Computed values

## monoclinic ZrO2, Cu incorporated on the Zr sublattice, charge -2, spin 1/2, about C1 symmetry, nucleus: Zr with 7 O at 2.01 to 2.31 Å, 3.6 Å from the atom with the most spin
PBEsol on HSE06 geometries results
remark: hardly checked against measurements for such a metal; the isotropic part lacks core polarization
anisotropic component (A∥ − A_iso)/2 of the ⁹¹Zr hyperfine tensor: -1.07 MHz

## hafnium zirconium oxide (HfZrO4) [Pc, monoclinic], oxygen divacancy, polar orthorhombic phase, Hf and Zr in alternate (001) planes, charge -1, spin 1/2, on the O site with 2 Hf and 2 Zr at a mean 2.19 Å and the O site with 2 Hf and 2 Zr at a mean 2.19 Å, about C1 symmetry, nucleus: Zr with 5 O at 2.12 to 2.28 Å, with the most spin
HSE06 results
remark: hardly checked against measurements for such a metal; this charge is never the stable one; the orbital term is left out, and may be large; the isotropic part lacks core polarization
anisotropic component (A∥ − A_iso)/2 of the ⁹¹Zr hyperfine tensor: 10.5 MHz